initially bare hexagonal La2O3(0001), after replacing 5.8 O per nm² by 2 Cl each (1.20 nm² cell) was studied in r2SCAN+rVV10 (remark: a rebuilt layer, which a real surface needn't reach; from a provisional projection), where its mean pre-modification ICOHP of the unbroken back bonds to O for a lifted surface La atom that binds 4 added Cl equals -3.06 eV and its ICOHP_avg of retained La–O back bonds following the modification step (lifted surface La coordinated by 4 introduced Cl) equals -4.78 eV. Within r2SCAN+rVV10, HCl/GeO2(110) (rutile, 8.4 molecules nm⁻² adsorbed on the clean surface) (1.07 nm² cell) (remark: from a provisional projection; sensitive to the slab's thickness) is found to have an initial mean ICOHP of intact Ge–O backbonds, surface Ge later bonded to 1 added Cl of -6.25 eV and a ⟨ICOHP⟩ of intact Ge–O backbonds, after modification, surface Ge with 1 added Cl of -5.36 eV.